Computed values

crystal & space group & case & method & result \\
\hline
YTaN2 & Pnma, #62 & (010) surface, 4.8 Å film & HSE12s+SOC & theoretical bandgap energy 0.00 eV \\
NbCo2B2 & Cmc21 & (010) surface, 9.5 Å film & GGA-PBEsol & surface energy γ 3.48 J m-2 \\